thermal-mode ALD Ru on Ru(10-15) (precursor: Ru(CH2C(CH3)C(CH3)CH2)(CO)3, co-reactant: N2H4), doses: 10 Pa for 2 s then 100 Pa for 10 s, with 5 s purges, dmbd: 2,3-dimethylbutadiene
functional: a mean-field microkinetic model on RPBE//rev-vdW-DF2 (worse than guessing on published processes)
remark: this model missed its lab check; every site acts as a step edge in the model; the precursor already loosens a ligand as it lands; the model has no sink for the precursor's carbon, so any that stays limits growth; no growth of Ru, with solid C favoured; that may be false, as this functional puts deposition too far uphill
net Ru deposition per ALD cycle at 100 °C: 0.00 atoms/nm²
net Ru deposition per ALD cycle at 300 °C: 0.00 atoms/nm²